Simulation summary

Task: estimate the hybrid DFT (HSE06) result for W on Zn's site in Zn2SnO4 [P4122] (on the 4a site with 6 O neighbours at a mean 2.13 Å) (remark: this charge state isn't settled).
Answer: d_NN(W–O) at q = +4 1.82 angstrom, Δr(W) from the lattice site, q = +4 0.09 angstrom, d_NN(W–O) at q = +3 1.92 angstrom, Δr(W) from the lattice site, q = +3 0.01 angstrom, d_NN(W–O) at q = +2 1.99 angstrom and Δr(W) from the lattice site, q = +2 0.05 angstrom